Calculated properties

At the PBE0-D3(BJ) level, the gas-phase reaction GaMe2(OCH2CF3) → GaMe2 + OCH2CF3 shows a Ga-O bond distance to the departing ligand in the reactant complex of 1.812 Å, a sum of Wiberg-Mayer bond orders to the leaving ligand of 0.78, a relaxed force constant of the cleaved bond, before cleavage of 305 N/m, a q_Bader(LG), reactant (LG = leaving group) of -0.71 e and an unrelaxed electronic dissociation energy of 429 kJ/mol.